Calculated properties

compound, space group, system, functional, remark, result, experimental value
Sc6SiS5, C2/m, -, r²SCAN+rVV10, -, volume per atom 18.1 A^3/atom, -
BiCuOTe, P4/nmm, (100) surface, DFT (r2SCAN), "on (100), with the saddle 0.15 eV below the gas", dissociative adsorption barrier of gas-phase H₂O (r2SCAN) 0.00 eV, -
rhombohedral AlO₆Sc₃, R3̄, -, r²SCANh, -, net magnetic moment μ 0.00 Bohr magnetons per atom, -
trigonal Cl₃LiNa₂, P3̄m1, -, "TDDFT on the F centre (PBE0, in an embedded cluster)", -, mean F-band absorption energy E_abs from time-dependent DFT 3.19 eV; position of the lowest-energy component of the F-center band from time-dependent DFT 3.04 eV; F-center band splitting (TDDFT) 0.24 eV, -
orthorhombic AgPPtS₂ (130), Cmc2₁, -, DFT (r2SCAN), -, surface energy σ 0.75 J/m², -
orthorhombic Fe₅Pt₃, Cmmm, -, DFT (r2SCAN), -, lowest antisite pair formation energy 0.14 eV, -
triclinic N₄SnSr₄, P1̄, -, hybrid DFT (HSE06), -, calculated E_gap 1.65 eV, -
Heusler GaNi₂Ta (110), -, -, RPBE, -, ΔE_H (RPBE) -0.66 eV; ΔE_O (RPBE) -1.71 eV; RPBE adsorption energy difference E_ads(H) − E_ads(O) 1.05 eV, -
tetragonal Co₂La₂Mg (210), P4/mbm, -, DFT (r2SCAN), -, E_vac − E_F 2.99 eV, -
monoclinic CoN₂Ti₄ (001), C2/m, -, r²SCAN+rVV10, -, surface energy σ 1.82 J/m², -
tetragonal GeMnPt₅, P4/mmm, -, DFT (r2SCAN), -, ΔE_f -0.48 eV atom⁻¹, -
perovskite O₃VY (121), Pnma, -, DFT (r2SCAN), "on (121), with the saddle 1.17 eV below the gas", activation energy for H₂O dissociation from the gas phase (this run's DFT functional) 0.00 eV, -
rhombohedral Ge₂MnRh₄ (0001), R3̄m, -, DFT (r2SCAN), -, surface energy σ 1.54 J/m², -
3R-MoS2, R3m, -, r²SCAN+rVV10, -, exfoliation energy (E_exf) 23.1 meV Å⁻²; exfoliation energy without dispersion correction 3.32 meV Å⁻², -
trigonal Ge₂LaMg₆ (011̄3), P3̄m1, -, DFT (r2SCAN), -, E_vac − E_F 3.68 eV, -
tetragonal Mo₂N₅Na₃, I4₁, -, DFT (r2SCAN), -, ΔE_f -0.52 eV atom⁻¹, -
tetragonal Cd₄SSe₂Te, I4̄2m, -, DFT (r2SCAN), -, mass density 5.43 g cm⁻³; energy above the convex hull of competing phases 12 meV atom⁻¹; cohesive energy E_c 2.53 eV atom⁻¹, -
orthorhombic Cl₃NNd₂, Pbcn, -, r²SCAN+rVV10, -, mass density 4.76 g cm⁻³; energy above the convex hull of competing phases -49 meV atom⁻¹, -
monoclinic F₂OSe, P2₁, -, r²SCAN+rVV10, -, net magnetic moment μ 0.00 Bohr magnetons per atom, -
tetragonal B₂La₃N₃Ni₂ (114), I4/mmm, no spin, DFT (r2SCAN), -, surface energy σ 1.17 J/m², -
AlB2-type TaB2, P6/mmm, (10-11) surface, DFT (PBEsol), -, E_vac − E_F 4.55 eV, TaB2 (P6/mmm): work function = 4.09 eV (298 K)
trigonal CdSb₄Te₇, P3̄m1, -, vdW-DF3-opt2, -, mass density 6.52 g cm⁻³; energy above the convex hull of competing phases 8 meV atom⁻¹, -
TmCo6Si4, P-6m2, (20-21) surface, DFT (r2SCAN), -, surface energy σ 2.17 J/m², -
ScCo47Ga16, Fmm2, -, DFT (r2SCAN), -, volume per atom 11.6 A^3/atom, -